Computed values

CoFrF4 (space group P-1) by r²SCAN+U → computed band gap 2.5 eV
Au2RhIn (space group I-4m2) by HSE06 → computed band gap 0.0 eV
Au8Mg2Y (space group C2/m) by r2SCAN → computed band gap 0.0 eV
Mg2YLa9 (space group P4/mmm) by r2SCAN → computed band gap 0.0 eV
InY9Si3S21 (space group R3) by HSE06 → computed band gap 3.0 eV
VAcO3 (space group Imma) by HSE06 → computed band gap 2.6 eV
InAuF6 (space group P41212) by HSE06 → computed band gap 4.7 eV
V2ZrPbO8 (space group P-3m1) by HSE06 → computed band gap 4.5 eV
K2ScUTe4 (space group P2/m) by HSE06 → computed band gap 1.1 eV
Pu2KCs3Br9 (space group C2/m) by HSE06 → computed band gap 0.0 eV
InAgAu2 (space group I-4m2) by HSE06 → computed band gap 0.0 eV
InAu8Ag4 (space group Pmm2) by r2SCAN → computed band gap 0.0 eV
Sc10B2Cl15 (space group P-1) by r2SCAN → computed band gap 0.0 eV
TcMg2SrN4 (space group Pmn21) by HSE06 → computed band gap 1.4 eV
Li4O3H3Br (space group P21/m) by HSE06 → computed band gap 6.2 eV
RhCu2Te4 (space group Imma) by r2SCAN → computed band gap 0.0 eV
C13H6F5NO2 (space group P-1) by HSE06 → computed band gap 3.6 eV
Cr3SeBr7 (space group P3m1) by HSE06 → computed band gap 2.4 eV
RuNa4H6 (space group R-3c) by HSE06 → computed band gap 3.4 eV
Ni2SrSb2 (space group P4/nmm) by HSE06 → computed band gap 0.0 eV
Pd3Au2B (space group Immm) by r2SCAN → computed band gap 0.0 eV
Y3AsO7 (space group Cmcm) by HSE06 → computed band gap 4.6 eV
Ti3Pd2Pt (space group P4/mmm) by r2SCAN → computed band gap 0.0 eV
PaRb3Se4 (space group Cmmm) by HSE06 → computed band gap 2.2 eV
SrHgSe2O6 (space group R-3) by HSE06 → computed band gap 3.6 eV
MoMn2Se4 (space group P1) by HSE06 → computed band gap 0.1 eV
CrMg2PuH8 (space group P-3m1) by r2SCAN → computed band gap 0.0 eV
BiSr3O6 (space group R-3) by HSE06 → computed band gap 0.0 eV
MnHg2KBr8 (space group P-1) by HSE06 → computed band gap 1.2 eV
CuSbTeO6 (space group P-31c) by HSE06 → computed band gap 0.1 eV
MgZn(SO4)2 (space group P21/c) by GW (G0W0@r²SCAN) → computed band gap 8.4 eV
VN3S2Br2 (space group P-1) by r²SCAN+rVV10 → computed band gap 0.8 eV